{"compound": "B19 WIr", "space_group": "Pmma", "system": "-2.25% biaxial strain in the (010) plane", "method": "DFT-PBEsol", "remark": "without LO-TO splitting", "highest optical phonon frequency at Γ [1/cm]": 211}
{"compound": "CdZn5S4Se2", "space_group": "P3m1", "method": "PET-OMat-S (machine-learned potential)", "remark": "without LO-TO splitting", "highest optical phonon frequency at Γ [1/cm]": 323}
{"compound": "ordered Sc0.5Ga0.5N", "space_group": "P2/m", "method": "DFT-PBEsol", "remark": "without LO-TO splitting", "highest optical phonon frequency at Γ [1/cm]": 692}
{"compound": "FeRu3Ga12", "space_group": "Amm2", "system": "+3.6% biaxial strain in the (001) plane", "method": "DFT (r2SCAN)", "remark": "without LO-TO splitting", "highest optical phonon frequency at Γ [1/cm]": 341}
{"compound": "ordered Ga0.6In0.4P0.8Sb0.2", "space_group": "Imm2", "system": "on the lattice of Ga3In2As4Sb", "method": "DFT-PBEsol", "remark": "without LO-TO splitting", "highest optical phonon frequency at Γ [1/cm]": 313}
{"compound": "Ag2CdGeS4", "space_group": "I-4", "system": "+1.5% biaxial strain in the (001) plane", "method": "MACE-MPA-0 (machine-learned potential)", "remark": "without LO-TO splitting", "highest optical phonon frequency at Γ [1/cm]": 330}
{"compound": "Pb2MgSnSe4", "space_group": "P2/m", "system": "+2.25% uniaxial strain along [010]", "method": "CHGNet 0.3.0 (machine-learned potential)", "remark": "without LO-TO splitting", "highest optical phonon frequency at Γ [1/cm]": 126}
{"compound": "NiV2Te4", "space_group": "C2/m", "method": "DFT (r2SCAN)", "remark": "without LO-TO splitting", "highest optical phonon frequency at Γ [1/cm]": 281}
{"compound": "TaNi2Si3", "space_group": "P-4m2", "method": "DFT-PBEsol", "remark": "without LO-TO splitting", "highest optical phonon frequency at Γ [1/cm]": 370}
{"compound": "Mg3Ga", "space_group": "Pm-3m", "method": "PET-OMAD-S (machine-learned potential)", "remark": "without LO-TO splitting", "highest optical phonon frequency at Γ [1/cm]": 267}
{"compound": "SrCaTi2SnO8", "space_group": "Cm", "method": "MACE-MPA-0 (machine-learned potential)", "remark": "without LO-TO splitting", "highest optical phonon frequency at Γ [1/cm]": 635}
{"compound": "chlorine monofluoride (ClF)", "space_group": "P2_1/c", "system": "at 3 GPa", "method": "rVV10", "remark": "without LO-TO splitting", "highest optical phonon frequency at Γ [1/cm]": 609}